crystal & symmetry & system & theory & result \\
\hline
AgSb & P6$_3$/mmc & - & the learned potential PET-MAD, at its own relaxed structure and not DFT's & MLIP-relaxed volume 23.61 Å3/atom; formation energy from a machine learning potential at its own optimized geometries 0.165 eV per atom; MLIP energy above competing phases (MLIP-relaxed structures) 165 meV atom⁻¹ \\
Ta$_2$Mn$_3$Fe & P6$_3$/mmc & element: Mn & r2SCAN, with a core hole & mean Mn 2p3/2 BE (with core hole) 638.54 eV; largest Mn 2p3/2 core-level shift between any two sites 0.00 eV \\